Sr5PbS6 (P-31m, no. 162) / DFT-r2SCAN / elastic-constant Debye temperature TD 295.5 K
TiCoCuZn (F-43m, no. 216) / DFT-r2SCAN / elastic-constant Debye temperature TD 428.2 K